First-principles data

[SCAN] orthorhombic ordered Hf0.5Zr0.5Si (Amm2, orthorhombic): DOS within ~0.4 eV of EF = 0.301 states/eV per atom
[PBEsol+DMFT] tetragonal CaNiGe (P4/nmm, tetragonal): highest long-lived on-site d-electron moment in the paramagnetic (PM) phase = 0.094 μB, max. d-shell μ_inst = 0.975 μB, ratio of the quasiparticle effective mass to the band mass = 1.200
[HSE06+D3(BJ)] monoclinic SbAsTe3 (C2/m, monoclinic), point defect Si_Sb, on 1 of 6 sublattice sites (remark: doubtful: it includes the strain energy of another functional's geometry): substitution energy = 0.6 eV
[r2SCAN] tetragonal LaPd4Sn2 (I4/mcm, tetragonal), (101) surface, 14.6 Å thick film: E_vac − EF = 4.0 eV
[r2SCAN-L] Cu3Au-type Mg3In: DOS within ~0.4 eV of EF = 0.387 states/eV per atom
[PBEsol] rhombohedral VTa2NbC4 (R3m, rhombohedral): volume = 10 Å3/atom
[HISS] hexagonal ordered Sc2Ga0.5Al0.5N (P-6m2, hexagonal), (11-20) surface, 6.4 Å thick film (remark: doubtful): DOS within ~0.2 eV of EF = 0.364 states/eV per atom
[r2SCAN] Cs2MnF2Cl4 (I4/mmm), (100) surface, 6.9 Å film: EA = 5.3 eV